Within r2SCAN meta-GGA, amorphous SiO$_2$/largely crystalline HfO$_2$ with an oxide layer of 10.9×10¹⁴ cations/cm², of which 50% are Ce and 50% are Gd (remark: a learned potential made the glass; this method failed its lab check) is found to have a threshold voltage shift of -0.702 V, a thickness increment Δt of 4.206 Å and a formation energy per cation from the crystalline oxide of 0.173 eV.
the amorphous SiO$_2$/largely crystalline HfO$_2$ stack with an Zr–Al oxide layer, 75% Zr and 25% Al was studied in r2SCAN meta-GGA (remark: a learned potential made the glass), where its threshold voltage shift equals -0.049 V, its thickness increment Δt equals 2.483 Å and its formation energy per cation from the crystalline oxide equals 0.452 eV.
the amorphous SiO$_2$/largely crystalline HfO$_2$ stack with an La–Ta oxide layer, 50% La and 50% Ta was studied in r2SCAN meta-GGA (remark: a learned potential made the glass), where its threshold voltage shift equals -0.384 V, its thickness increment Δt equals 3.129 Å and its formation energy per cation from the crystalline oxide equals -0.295 eV.
the amorphous SiO$_2$/largely crystalline HfO$_2$ stack with an Dy–Nb oxide layer, 50% Dy and 50% Nb was studied in r2SCAN meta-GGA (remark: a learned potential made the glass), where its threshold voltage shift equals -0.308 V, its thickness increment Δt equals 2.955 Å and its formation energy per cation from the crystalline oxide equals -0.120 eV.